Calculated properties

SnAs2O6F2 (P-3m1)
functional: r2SCAN+D3(BJ)
atomic volume: 14.4 Å³/atom

Ba2IrNiO6 (Fm-3m)
functional: TPSS
net magnetic moment μ: 0.50 μ_B/atom

Al5PAs2Sb2 (Imm2)
functional: r²SCAN
calculated energy gap: 1.31 eV

Hg2Pb2AsP2Sb (C2)
functional: HSE03
atomic volume: 29.9 Å³/atom